Computed values

r2SCAN gives NbSi2 (Cmcm) (under biaxial strain of +2.4% in the (001) plane) a maximum distance from Nb to its first-shell neighbors of 3.063 Å and a perpendicular strain ε⊥ along the (001) normal of -1.374 %.